Simulation summary

Crystal, System, Theory, Remark, Result
bilayer of GaSe-type Ga2SSe (S-Ga-Ga-Se from the bottom) on HfS2 in AbC BccB stacking, "anion positions in capital letters, lowest plane first, strained to remove the lattice mismatch", HSE06-D3(BJ) on r²SCAN+rVV10 geometries, "not checked against measurements; sensitive to the layer spacing, which this method didn't relax", energy relative to AbC AbbA stacking 17.20 meV per unit cell
bilayer of GaSe-type GaInS2 (S-Ga-In-S from the bottom) on SnS2 midway between AbC AbbA and AbC BccB stacking, "anion positions in capital letters, lowest plane first, strained to remove the lattice mismatch", r²SCAN+rVV10, not checked against measurements, energy relative to AbC AbbA stacking 15.36 meV per unit cell; interlayer separation measured between the facing planes of atoms 3.220 Å; dipole potential step (upper vacuum relative to lower vacuum) -402.6 mV